{"compound": "LiRhF₄ (lithium rhodium fluoride)", "space_group": "P2₁/c, No. 14", "method": "r²SCAN", "ρ_calc [g cm⁻³]": 4.70, "decomposition energy (negative if stable) [meV atom⁻¹]": 13, "cohesion energy [eV/atom]": 4.02}
{"compound": "LaTeCl", "space_group": "P4/nmm, No. 129", "method": "r²SCAN+rVV10", "average volume per atom [Å³/atom]": 28.4}
{"compound": "K₅Na(IO₃)₆", "space_group": "P1, No. 1", "method": "r²SCAN", "hole self-trapping energy [eV]": 0.33, "single-particle level of the hole polaron measured from the VBM [eV]": 1.12}
{"compound": "Li-Y-Ru compound LiY₂Ru", "space_group": "Fm3̄m, No. 225", "method": "r²SCAN+rVV10", "ρ_calc [g cm⁻³]": 5.71, "decomposition energy (negative if stable) [meV atom⁻¹]": 6, "cohesion energy [eV/atom]": 4.47, "N(E_F) [per eV per atom]": 0.63}
{"compound": "B2 ruthenium monoaluminide", "space_group": "Pm3̄m, No. 221", "method": "r²SCAN", "ρ_calc [g cm⁻³]": 8.03, "decomposition energy (negative if stable) [meV atom⁻¹]": -75, "cohesion energy [eV/atom]": 5.66, "N(E_F) [per eV per atom]": 0.77, "measured": "density = 7.87 g/cm³ (CsCl type (B2), theoretical density)"}
{"compound": "Sr₃Ge₂O₇(001) surface", "space_group": "I4/mmm, No. 139", "method": "r²SCAN", "ionization potential (IP) [eV]": 3.78}
{"compound": "La3Ru", "space_group": "Pnma", "method": "r²SCAN", "average volume per atom [Å³/atom]": 31.2}
{"compound": "K2VO2(PO4)", "space_group": "Pc", "method": "r²SCAN", "ρ_calc [g cm⁻³]": 2.77, "decomposition energy (negative if stable) [meV atom⁻¹]": 33, "cohesion energy [eV/atom]": 5.16}